First-principles data

Crystal & Symmetry & Theory & Result & lab value \\
\hline
Cr$_3$Zn & Pm-3n, #223 & r²SCAN & crystallographic density D$_x$ 6.50 g/cm3; decomposition energy (negative if stable) 153 meV/atom; cohesive energy E$_c$ 2.87 eV per atom; DOS at E$_F$ 0.44 per eV per atom & - \\
CuLa$_2$O$_6$Tc & P2$_1$/c, #14 & r2SCAN+U & crystallographic density D$_x$ 7.00 g/cm3; decomposition energy (negative if stable) 27 meV/atom & - \\
Li$_2$Si$_2$O$_5$·10H$_2$O & Cc, #9 & r2SCAN+rVV10 & crystallographic density D$_x$ 1.51 g/cm3; decomposition energy (negative if stable) 26 meV/atom; cohesive energy E$_c$ 4.08 eV per atom & - \\
As$_3$Sr$_5$ & C2/m, #12 & r²SCAN & crystallographic density D$_x$ 4.25 g/cm3; cohesive energy E$_c$ 3.48 eV per atom; DOS at E$_F$ 0.038 per eV per atom & - \\
O$_7$V$_2$W & P2$_1$, #4 & r2SCAN+U+rVV10 & crystallographic density D$_x$ 6.31 g/cm3; decomposition energy (negative if stable) 33 meV/atom & O7V2W (monoclinic, C2): density 5.41 g/cm³ (directly measured, not X-ray) \\
CCa$_3$Se & Cm, #8 & r²SCAN & crystallographic density D$_x$ 2.60 g/cm3; decomposition energy (negative if stable) 43 meV/atom; cohesive energy E$_c$ 4.26 eV per atom; DOS at E$_F$ 0.34 per eV per atom & - \\
Y2CoSnO6 & P21/m & r2SCAN+U+rVV10 & crystallographic density D$_x$ 6.26 g/cm3; decomposition energy (negative if stable) 41 meV/atom & - \\
AsNbS$_5$ & C2/m, #12 & r2SCAN+rVV10 & crystallographic density D$_x$ 3.61 g/cm3; cohesive energy E$_c$ 4.19 eV per atom; DOS at E$_F$ 0.218 per eV per atom & - \\
Li$_3$Mo$_2$NiO$_8$ScV & C222, #21 & r2SCAN+U & crystallographic density D$_x$ 5.24 g/cm3 & - \\
WGe2 & I4/mmm & r²SCAN & crystallographic density D$_x$ 12.10 g/cm3; decomposition energy (negative if stable) 127 meV/atom; cohesive energy E$_c$ 5.12 eV per atom; DOS at E$_F$ 0.19 per eV per atom & density 12.1 g/cm³ (MoSi2 type, X-ray density, Ge-rich limit of homogeneity range, X-ray powder diffraction) \\
Cs$_{10}$Ga$_9$H$_4$MnO$_{24}$ & P1, #1 & r2SCAN+rVV10 & crystallographic density D$_x$ 4.91 g/cm3; decomposition energy (negative if stable) 28 meV/atom; cohesive energy E$_c$ 4.30 eV per atom & - \\
Mn$_3$Se$_5$Si & Pmn2$_1$, #31 & r2SCAN+rVV10 & crystallographic density D$_x$ 4.95 g/cm3; decomposition energy (negative if stable) 31 meV/atom; cohesive energy E$_c$ 3.95 eV per atom & - \\
V3Mn3RuGa & R-3m & r²SCAN & crystallographic density D$_x$ 7.53 g/cm3; cohesive energy E$_c$ 4.38 eV per atom; DOS at E$_F$ 0.60 per eV per atom & - \\
AlCo$_2$U$_2$ & Immm, #71 & r²SCAN & crystallographic density D$_x$ 12.19 g/cm3; decomposition energy (negative if stable) 116 meV/atom; cohesive energy E$_c$ 4.94 eV per atom; DOS at E$_F$ 0.98 per eV per atom & AlCo2U2 (U3Si2 type, P4/mbm): density 11.85 g/cm³ (X-ray density) \\
Ga$_3$GeY & P6$_3$mc, #186 & r²SCAN & crystallographic density D$_x$ 5.66 g/cm3; decomposition energy (negative if stable) 26 meV/atom; cohesive energy E$_c$ 3.75 eV per atom & - \\
CsMo$_2$O$_8$Y & Pccm, #49 & r2SCAN+rVV10 & crystallographic density D$_x$ 4.77 g/cm3; decomposition energy (negative if stable) -53 meV/atom; cohesive energy E$_c$ 6.01 eV per atom & - \\